We ran HISS on a substitutional fluorine impurity (F_O) in amorphous InGaZnO4 (at an O site originally bonded to Ga at 1.86 Å, Ga at 1.90 Å, Zn at 2.06 Å, In at 2.29 Å) (remark: a learned potential made the glass; not checked against measurements; one site in one model) and found that its Fermi level, counted upwards from the conduction band minimum, at which the ion takes two electrons and parts into a neutral O vacancy and a distant ion (charge +1) is 0.27 eV.